First-principles data

strontium thorium bromide (SrThBr6) (Pmma), vacancy on the Br sublattice, site 2f at 0.25 0.5 0.05 by r2SCAN+rVV10 with HSE06 band edges (remark: further charges may be stable) => emission width at 300 K (hole capture at charge 0) 0.41 eV
lithium palladium oxide (Li2PdO2) (Immm), F replacing O by r2SCAN with HSE06 band edges => emission width at 300 K (hole capture at charge 0) 0.50 eV
Rb2PtCl6 (Fm-3m), interstitial Pt by r2SCAN+rVV10 with HSE06 band edges (remark: further charges may be stable) => emission width at 300 K (electron capture at charge +2) 0.37 eV
calcium yttrium sulfide (CaY2S4) (Pnma), vacancy on the Y sublattice, site 4c at 0.39 0.25 0.92 by r2SCAN with HSE06 band edges (remark: further charges may be stable) => emission width at 300 K (electron capture at charge -2) 0.45 eV
magnesium zinc oxide (Mg2ZnO3) (P-3m1), vacancy on the Mg sublattice by r2SCAN with HSE06 band edges => emission width at 300 K (electron capture at charge -1) 0.71 eV
Ba2P2Se6 (P21/c), vacancy on the Se sublattice, site 4e at 0.33 0.52 0.26 by r2SCAN+rVV10 with HSE06 band edges => emission width at 300 K (electron capture at charge +1) 0.45 eV
PtOF2 (Pca21), Pt self-interstitial by r2SCAN+rVV10 with HSE06 band edges (remark: further charges may be stable) => emission width at 300 K (electron capture at charge +3) 0.38 eV
intermetallic CaMg2Bi2 (P-3m1), O replacing Bi by r2SCAN+rVV10 with HSE06 band edges => emission width at 300 K (electron capture at charge +1) 0.27 eV
Li2HfF6 (P-31m), F vacancy by r2SCAN with HSE06 band edges (remark: further charges may be stable) => emission width at 300 K (hole capture at charge 0) 0.84 eV
BiZn2VO6 (P-1), interstitial H by r2SCAN with HSE06 band edges => emission width at 300 K (hole capture at charge 0) 0.61 eV
In2TeO6 (P321), Mg replacing In, site 3f at 0.71 0 0.5 by r2SCAN with HSE06 band edges (remark: further charges may be stable) => emission width at 300 K (electron capture at charge 0) 0.65 eV
Ga2S3 (Imm2), interstitial Ga by r2SCAN with HSE06 band edges => emission width at 300 K (electron capture at charge +3) 0.37 eV
barium magnesium titanium nitride (BaMg3TiN4) (Cm), Li replacing Mg, site 2a at 0.18 0 0.56 by r2SCAN with HSE06 band edges => emission width at 300 K (electron capture at charge 0) 0.45 eV
SnSrSi3O9 (P-6c2), Al replacing Si by r2SCAN with HSE06 band edges (remark: further charges may be stable) => emission width at 300 K (electron capture at charge 0) 0.75 eV
scheelite-type MoCaO4 (I41/a), Li replacing Ca by r2SCAN with HSE06 band edges => emission width at 300 K (electron capture at charge 0) 0.69 eV
hafnium oxide (HfO2) (Pca21), N interstitial defect by HSE (remark: further charges may be stable) => emission width at 300 K (electron capture at charge 0) 0.76 eV